N$_8$SiZr$_5$ [I$\bar{4}$] by DFT (PBEsol) (remark: doubtful: it includes the strain energy of another functional's geometry) -> formation energy per atom -1.41 eV atom⁻¹
Al$_7$AsP$_6$ [Cm] by r²SCAN+D3(BJ)-ATM -> formation energy per atom -0.71 eV atom⁻¹
ScNO4 [I41/amd] by WC (remark: doubtful: it includes the strain energy of another functional's geometry) -> formation energy per atom -1.43 eV atom⁻¹
Al$_9$Ni$_2$Pt [P4/mmm] by PET-OMat-S (machine-learned potential) -> formation energy per atom -0.31 eV atom⁻¹
CdNa$_2$O$_4$Si [C222$_1$] by DFT-LDA (remark: doubtful: it includes the strain energy of another functional's geometry) -> formation energy per atom -2.36 eV atom⁻¹
AgF$_2$Li [Pmn2$_1$] by DFT (PBE) -> formation energy per atom -1.92 eV atom⁻¹
MgCuAl4O8 [F-43m] by SevenNet-l3i5 (machine-learned potential) -> formation energy per atom -2.62 eV atom⁻¹
SeSnTeZn [R3m] by PET-OMat-S (machine-learned potential) -> formation energy per atom -0.34 eV atom⁻¹
Ge2Si3C3Sn2 [P3m1] by DFT-LDA (remark: doubtful: it includes the strain energy of another functional's geometry) -> formation energy per atom 0.36 eV atom⁻¹
BN$_2$Sb [P$\bar{6}$m2] by DFT (r2SCAN) (remark: doubtful: it includes the strain energy of another functional's geometry) -> formation energy per atom 1.10 eV atom⁻¹
Ca3O2Se [I4/mmm] by DFT (PBEsol) -> formation energy per atom -2.38 eV atom⁻¹
C$_2$WZr [P4/mmm] by DFT-LDA -> formation energy per atom -0.42 eV atom⁻¹
Al$_3$AsGa$_3$P$_5$ [Pmm2] by MACE-MPA-0 (machine-learned potential) -> formation energy per atom -0.51 eV atom⁻¹
Ge$_2$SbScSe$_5$ [P3m1] by rev-vdW-DF2 -> formation energy per atom -0.65 eV atom⁻¹
AgAu2Sn [R3m] by DFT (PBE) (remark: doubtful: it includes the strain energy of another functional's geometry) -> formation energy per atom -0.02 eV atom⁻¹
HfPb$_3$Se$_9$Ti$_2$ [Cmmm] by DFT (r2SCAN) -> formation energy per atom -0.83 eV atom⁻¹